Calculated properties

Si-N bond breaking by H2O, with assistance from H3PO4, in the water-solvated Si(CH3)(OH)2-NHSiH3 cluster model of SiCN, microsolvated by 3 extra waters, 1 mol/L etchant, associative route | ωB97M-V/SMD//B3LYP-D4 (remark: this method missed its lab check; ωB97M-V's Si-N barriers are far below those from measured etch rates) | Gibbs energy barrier at 25 °C (largest rise from the reactants or any minimum reached first): 44.4 kJ/mol | log10 of the Eyring rate per bond in s⁻¹ (25 °C, 1 mol/L of etchant): 5.0 | log10 of the second-order Eyring rate constant per bond in L mol⁻¹ s⁻¹ (25 °C, dilute limit): 5.0
splitting of the silicon model compound Si(OH)3-SiH3 at the Si-Si bond by the HF2⁻ anion in water, extra explicit waters: 6, etchant: 1 M, mechanism: associative, path: alternative to the lowest found | r²SCAN-D4/SMD//B3LYP-D4 (remark: this method missed its lab check) | Gibbs energy barrier at 25 °C (largest rise from the reactants or any minimum reached first): 64.4 kJ/mol
hydrolysis of the Si–N bond in the silicon nitride cluster model Si(NH2)3-NHSiF3 by water in aqueous solution, associative mechanism, in pure water, 3 extra water molecules treated explicitly | r²SCAN-D4/SMD//B3LYP-D4 (remark: this method missed its lab check; probably overstates the barrier, as another protonated group would leave first; ωB97M-V's Si-N barriers are far below those from measured etch rates) | Gibbs energy barrier at 25 °C (largest rise from the reactants or any minimum reached first, even off the path): 91.6 kJ/mol | log10 of the Eyring rate per bond in s⁻¹ (25 °C, in pure water): -3.3
aqueous Ge(SiH3)(OH)2-SiH3 + F⁻ reaction (Ge–Si cleavage, SiGe cluster model), 1 further explicit water, etchant at 1 mol/L, an alternative to the lowest path found, associative path | r²SCAN-D4/SMD//B3LYP-D4 (remark: this method missed its lab check; with so few waters the separated reactants lie too high, so the etchant seems too reactive; ωB97M-V's barriers for Ge and SiGe are far above those from measured etch rates) | Gibbs energy barrier at 25 °C (largest rise from the reactants or any minimum reached first): 90.1 kJ/mol
aqueous cleavage of the Si-O bond of Si(CH3)3-OSi(OH)3 (a cluster model of a silylated oxide or low-k film) by water (helped by H3PO4), reactants plus 3 explicit H2O, etchant conc. 1 M, direct non-adduct route | r²SCAN-D4/SMD//B3LYP-D4 (remark: this method missed its lab check) | Gibbs energy barrier at 25 °C (largest rise from the reactants or any minimum reached first): 95.8 kJ/mol | log10 of the Eyring rate per bond in s⁻¹ (25 °C, 1 mol/L of etchant): -4.0
the aqueous cleavage of the Si-Cl bond of SiCl(OH)2-Cl by HF, 3 further explicit waters, etchant at 1 mol/L, an alternative to the lowest path found, direct path with no adduct | ωB97M-V/SMD//B3LYP-D4 (remark: this method missed its lab check) | Gibbs energy barrier at 25 °C (largest rise from the reactants or any minimum reached first): 50.3 kJ/mol
Si–O bond cleavage in Si(OSiH3)3-OH (a cluster model of SiO2) by aqueous F⁻ in the presence of NH4⁺, extra explicit H2O: 3, etchant: 1 mol/L, preassociated, mechanism: associative | ωB97M-V/C-PCM//B3LYP-D4 (remark: this method missed its lab check) | Gibbs energy barrier at 25 °C (largest rise from the reactants or any minimum reached first): 62.1 kJ/mol | log10 of the Eyring rate per bond in s⁻¹ (25 °C, 1 mol/L of preassociated etchant): 1.9
the aqueous cleavage of the In-O bond of In(OH)2(H2O)-OZn(OH)(H2O)2 (a cluster model of an oxide of In, Ga, Zn or Sn, such as IGZO or ITO) by HF with H3O⁺, 3 further explicit waters, etchant at 1 mol/L, its parts already together, an alternative to the lowest path found, a path on which the metal first binds the new group | PBE0-D3(BJ)/SMD//B3LYP-D4 (remark: this method missed its lab check; the metal has fewer neighbors than in many solids, so may react far more easily than its film; the metal may hold too few waters; ωB97M-V's barriers on metals are below measured ones; forms with a further bridge, which can be much lower, were left out) | Gibbs energy barrier at 25 °C (largest rise from the reactants or any minimum reached first): 39.3 kJ/mol
Al-Sb bond breaking by HF(aq) in AlSb modeled as an Al(OH)2(H2O)-SbH2 cluster, 3 additional explicit water molecules, 1 M etchant, pathway in which the metal first binds the incoming group | ωB97M-V/C-PCM//B3LYP-D4 (remark: this method missed its lab check; the metal has fewer neighbors than in many solids, so may react far more easily than its film; the metal may hold too few waters; ωB97M-V's barriers on metals are below measured ones) | Gibbs energy barrier at 25 °C (largest rise from the reactants or any minimum reached first): 41.9 kJ/mol | log10 of the Eyring rate per bond in s⁻¹ (25 °C, 1 mol/L of etchant): 5.4
aqueous reaction of H2SO4 with SiF3–N(SiH3)2 (a molecular model of silicon nitride) to cleave the Si–N linkage, extra explicit H2O: 3, etchant: 1 mol/L, preassociated, mechanism: associative | ωB97M-V/C-PCM//B3LYP-D4 (remark: this method missed its lab check; ωB97M-V's Si-N barriers are far below those from measured etch rates) | Gibbs energy barrier at 25 °C (largest rise from the reactants or any minimum reached first): 50.7 kJ/mol | log10 of the Eyring rate per bond in s⁻¹ (25 °C, 1 mol/L of preassociated etchant): 3.9
wet chemical oxidation of the Si-Si bond of SiH2(OH)-SiH2SiH3 (Si cluster model) with aqueous H2O2, microsolvated by 3 additional H2O, c(etchant) = 1 mol/L, oxidation in multiple steps | DLPNO-CCSD(T)/CBS//B3LYP-D4 plus ωB97M-V/SMD solvation (remark: this method missed its lab check) | Gibbs energy barrier at 25 °C (largest rise from the reactants or any minimum reached first): 107.4 kJ/mol | log10 of the Eyring rate per bond in s⁻¹ (25 °C, 1 mol/L of etchant): -6.0
the aqueous cleavage of the B-N bond of B(OH)2-NHSiH3 (a cluster model of SiBN) by HF2⁻, 3 further explicit waters, etchant at 1 mol/L, associative path | ωB97M-V/C-PCM//B3LYP-D4 (remark: this method missed its lab check) | Gibbs energy barrier at 25 °C (largest rise from the reactants or any minimum reached first): 71.4 kJ/mol | log10 of the Eyring rate per bond in s⁻¹ (25 °C, 1 mol/L of etchant): 0.3
the aqueous cleavage of the Si-Ge bond of SiF3-GeH3 (a cluster model of SiGe) by F⁻, 3 further explicit waters, etchant at 1 mol/L, an alternative to the lowest path found, associative path | ωB97M-V/C-PCM//B3LYP-D4 (remark: this method missed its lab check; rough, as a constrained structure stands in for a saddle; ωB97M-V's barriers for Ge and SiGe are far above those from measured etch rates) | Gibbs energy barrier at 25 °C (largest rise from the reactants or any minimum reached first): 58.5 kJ/mol
the aqueous cleavage of the Sc-O bond of Sc(OH)F(H2O)-OSc(OH)2(H2O) (a cluster model of Sc2O3) by HF2⁻, 3 further explicit waters, etchant at 1 mol/L, an alternative to the lowest path found, a path on which the metal first binds the new group | LC-ωPBE-D3(BJ)/SMD//B3LYP-D4 (remark: this method missed its lab check; the metal has fewer neighbors than in many solids, so may react far more easily than its film; the metal may hold too few waters; ωB97M-V's barriers on metals are below measured ones; forms with a further bridge, which can be much lower, were left out) | Gibbs energy barrier at 25 °C (largest rise from the reactants or any minimum reached first): 56.8 kJ/mol
Si-Ge bond breaking by HF(aq) in SiGe modeled as a SiH(SiH3)2-GeH3 cluster, microsolvated by 3 extra waters, 1 mol/L etchant, associative route | ωB97M-V/C-PCM//B3LYP-D4 (remark: this method missed its lab check; ωB97M-V's barriers for Ge and SiGe are far above those from measured etch rates) | Gibbs energy barrier at 25 °C (largest rise from the reactants or any minimum reached first): 123.6 kJ/mol | log10 of the Eyring rate per bond in s⁻¹ (25 °C, 1 mol/L of etchant): -8.9
aqueous cleavage of the Si-C bond of Si(OH)3-C≡CH (a cluster model of a low-k film, as made or after a plasma) by OH⁻, microsolvated by 3 extra waters, 1 mol/L etchant, associative route | DLPNO-CCSD(T)/CBS//B3LYP-D4 plus ωB97M-V/SMD solvation (remark: this method missed its lab check) | Gibbs energy barrier at 25 °C (largest rise from the reactants or any minimum reached first): 59.5 kJ/mol | log10 of the Eyring rate per bond in s⁻¹ (25 °C, 1 mol/L of etchant): 2.4